Calculated properties

At the r²SCAN level, a neutral In vacancy (site 2 of 2) in Ni6In2BiSb in P2 (30-atom cell) shows a density of states within about 0.4 eV of the Fermi level of 0.648 states/eV per atom.

At the GGA-PBEsol level, Cu substituting for Ge in Co3NiGeSi3 in R3 (1 in 4) shows a density of states within about 0.4 eV of the Fermi level of 0.338 states/eV per atom.

At the r²SCAN+D3(BJ) level, an isolated sheet of hexagonal H2CdO2 (3-layer) shows a height between the outermost atoms of 13.34 Å and a mean spacing of the layers of 4.592 Å.

According to MACE-MPA-0+D3(BJ) (machine-learned potential), an isolated sheet of rhombohedral CdCl2 (cadmium chloride) in R-3m (2-layer) has a cleavage energy of 0.21 J/m².

At the r²SCAN level, an isolated sheet of InS (indium monosulfide) shows an ionization energy of 6.69 eV.

At the GGA-PBE level, the point defect Sn_{Ga} in trigonal SrGaAl2Si in P-3m1 (1 of 8 replaced) shows a density of states within about 0.4 eV of the Fermi level of 0.318 states/eV per atom.

At the SevenNet-0 (machine-learned potential) level, La2BC3 in Amm2 shows a shear modulus (Hill average) of 27.89 GPa, a Young's modulus (Hill average) of 75.67 GPa, a highest zone-centre vibration of the computed cell of 1737 cm⁻¹, a Poisson's ratio (Hill average) of 0.357, a longitudinal speed of sound in a polycrystal of 4.940 km/s and a transverse speed of sound in a polycrystal of 2.331 km/s.

At the PBE+D3(BJ) level, monoclinic Bi2InSbS6 in Cm shows a volume of 23.6 Å³ per atom.

According to optB88-vdW, a sheet of TaMoSe4 in C2/m (2 layers) has a density of states within about 0.2 eV of the Fermi level of 0.600 states/eV per atom.

At the PET-OMat-S (machine-learned potential) level, trigonal Co3Al2Fe in P-3m1 shows a bulk modulus of 181 GPa.

According to MACE-MPA-0 (machine-learned potential), Se substituting for P in Na2CuP in Cmcm (1 in 8) has a substitution energy of -0.78 eV.

At the GGA-PBEsol level, monoclinic ordered Mg0.2Zn0.2Cd0.6O in Cm shows a mean distance from Zn to its 4 nearest neighbours of 1.986 Å and a mean distance from Cd to its 4 nearest neighbours of 2.193 Å.